First-principles data

the gas-phase dissociation CoH2F⁺ (rearranged) → CoHF + H⁺; ωB97M-V//ωB97X-D3(BJ) (remark: not checked against measurements; unsure, as CCSD(T) disagrees); D(0 K): 7.04 eV
loss of O⁺ from gas-phase HONO⁺ leaving neutral N(OH), parent molecule: nitrous acid; ωB97M-V//ωB97X-D3(BJ) (remark: not checked against measurements); D(0 K): 8.45 eV